Calculated properties

crystal, symmetry, system, functional, remark, result
TaTi5, P-62m, -, EAM (force field), doubtful: the cell is unstable against strain in DFT, K0 109 GPa
Mg2Al2S2Se3, -, "neutral Al-on-Mg antisite in a sheet, 36-atom cell, from the pure elements", GAM, doubtful: it includes the strain energy of another functional's geometry, defect formation enthalpy ΔHf 2.61 eV
H6IrK2Na, Fm-3m, "Ti_Ir defect, substituted fraction x = 1/4", DFT-LDA, -, net spin magnetisation per cell 1 μB; maximum local spin moment 0.695 μB
PtRu4Sc5, P4/mmm, "(101) facet, 6.2 Å thick", DFT (PBEsol), -, surface energy σ 2.36 J/m^2
AlCs2FH4, P4/mmm, -, DFT (PBEsol), -, volume per atom 19.4 Å³ per atom
Mg4Sc5Al, P4/mmm, "(110) surface, 9.9 Å film", DFT (PBEsol), -, DOS near EF (about ±0.2 eV) 1.366 states/eV per atom
Ge2AlTaO6, -, "Bi substituting for Ge in a sheet, 1 in 6", rSCAN, doubtful: it includes the strain energy of another functional's geometry, energy of substitution 2.08 eV
Al2C4Ta5Ti, P-3m1, "Si_C defect (next to 3 Ta and 3 Ti), dopant: Si, 6.25%", hybrid DFT (HSE06), -, DOS near EF (about ±0.4 eV) 0.197 states/eV per atom
AsBa2BiCd, Cmc21, "Si_As defect, substituted fraction x = 1/6", DFT-LDA, doubtful: it includes the strain energy of another functional's geometry, energy of substitution 2.05 eV
Co3GaSc2, P63/mmc, -, r2SCAN+rVV10, -, DOS near EF (about ±0.4 eV) 0.649 states/eV per atom; DOS spin polarization near EF -27.61 %; maximum local spin moment 1.686 μB
Ga2NiRh3, P4/mmm, -, DFT (PBEsol), -, ΔEf -0.44 eV atom⁻¹
VMnFeAl, F-43m, "(110) surface, 6.0 Å film", PET-OMat-S (machine-learned potential), -, surface energy σ 2.44 J/m^2